Calculated properties

hydroxylated anatase TiO2(001), with 4.7 terminal OH per nm², recoil ejection of H from the surface, kick along the outward normal to the H atom, which has 1 H-O bond to the surface and is outermost, 1.28 nm² cell at 0 K / r²SCAN (remark: not checked against measurements) / frozen-geometry removal energy E_rem of neutral H 5.32 eV
bromine-modified silicon (100) (starting surface: clean, p(2×2) asymmetric dimers, amount added: 1.7 atoms/nm²), recoil ejection of Br from the surface, kick along the outward normal to the Br atom, which has 1 Br-Si bond to the surface and is outermost, 1.18 nm² cell at 0 K / RPBE on r2SCAN geometries (remark: the same calculation in r2SCAN missed its lab check on differences between elements' cohesive energies) / frozen-geometry removal energy E_rem of neutral Br 3.29 eV
uncovered amorphous InGaZnO4 surface, recoil ejection of Zn from the surface, kick along the outward normal to the Zn atom, which has 3 Zn-O bonds to the surface and lies 1.55 Å below the highest atom, 1.16 nm² cell at 0 K / r²SCAN (remark: not checked against measurements; a learned potential made the glass) / frozen-geometry removal energy E_rem of neutral Zn 6.97 eV
initially clean Mo(100) with 1.3 N atoms added per nm², recoil ejection of MoN from the surface, kick along the outward normal to the group MoN as a whole with ligands that it shared with its neighbours, which has 9 Mo-Mo and 4 N-Mo bonds to the surface and whose Mo lies 0.60 Å below the highest atom, 0.79 nm² cell at 0 K / r2SCAN+rVV10 on r2SCAN geometries (remark: the same calculation in r2SCAN missed its lab check on differences between elements' cohesive energies; r2SCAN probably overstates the slab's magnetism) / frozen-geometry removal energy E_rem of neutral MoN 11.51 eV
Si0.5Ge0.5(100)-(2×1), with one Cl on each dimer atom, recoil ejection of GeCl from the surface, kick along the outward normal to the group GeCl as a whole, which has 3 Ge-Si bonds to the surface and whose Ge lies 2.09 Å below the highest atom, 1.22 nm² cell at 0 K / RPBE on r2SCAN geometries (remark: not checked against measurements) / frozen-geometry removal energy E_rem of neutral GeCl 4.48 eV
O-substituted TiN(100) (5.6 O per nm² on N sites), initially bare, recoil ejection of TiO2 from the surface, kick along the outward normal to the group TiO2 as a whole with ligands that it shared with its neighbours, which has 3 Ti-N and 8 O-Ti bonds to the surface and whose Ti lies 0.27 Å below the highest atom, 0.71 nm² cell at 0 K / PBEsol on r2SCAN geometries (remark: not checked against measurements) / frozen-geometry removal energy E_rem of neutral TiO2 17.11 eV
AlN(10-10) with every top-layer Al capped by one F and every top-layer N capped by one H, recoil ejection of N from the surface, kick along the outward normal to the N atom, which has 4 N-Al bonds to the surface and lies 2.47 Å below the highest atom, 0.93 nm² cell at 0 K / HSE06 on r2SCAN geometries (remark: not checked against measurements) / frozen-geometry removal energy E_rem of neutral N 11.60 eV
α-cristobalite SiO2(101) with 4.9 F per nm², then modified (O replaced by 2 F: 0.6 per nm²), recoil ejection of SiF2 from the surface, kick along the outward normal to the group SiF2 as a whole, which has 2 Si-O bonds to the surface and whose Si lies 1.00 Å below the highest atom, 1.63 nm² cell at 0 K / r2SCAN+rVV10 on r2SCAN geometries (remark: not checked against measurements) / frozen-geometry removal energy E_rem of neutral SiF2 10.75 eV
non-crystalline HfO2 carrying OH at 6.7 nm⁻², recoil ejection of O from the surface, kick along the outward normal to the O atom, which has 3 O-Hf bonds to the surface and lies 3.17 Å below the highest atom, 1.19 nm² cell at 0 K / r²SCAN (remark: not checked against measurements; a learned potential made the glass) / frozen-geometry removal energy E_rem of neutral O 9.81 eV
initially clean Al(100) with 6.3 F atoms added per nm², recoil ejection of F from the surface, kick along the outward normal to the F atom, which has 1 F-Al bond to the surface and is outermost, 1.27 nm² cell at 0 K / RPBE on r2SCAN geometries (remark: the same calculation in r2SCAN missed its lab check on differences between elements' cohesive energies) / frozen-geometry removal energy E_rem of neutral F 6.86 eV
monolayer of MoS2 with S replaced by O at 8.6 per nm², recoil ejection of MoO from the surface, kick along the outward normal to the group MoO as a whole with ligands that it shared with its neighbours, which has 3 Mo-S, 2 Mo-O and 2 O-Mo bonds to the surface and whose Mo lies 1.63 Å below the highest atom, 1.40 nm² cell at 0 K / r²SCAN (remark: not checked against measurements) / frozen-geometry removal energy E_rem of neutral MoO 14.42 eV
F-modified MgO(100) (O → 2 F, 5.7 per nm²), initially bare, recoil ejection of Mg from the surface, kick along the outward normal to the Mg atom, which has 3 Mg-O and 2 Mg-F bonds to the surface and lies 2.27 Å below the highest atom, 1.41 nm² cell at 0 K / r²SCAN (remark: not checked against measurements) / frozen-geometry removal energy E_rem of neutral Mg 11.61 eV